| Compound | Symmetry | Functional | Calculated least direct gap [eV] |
|---|---|---|---|
| CK4O5 | No. 2 | GGA-PBEsol | 2.34 |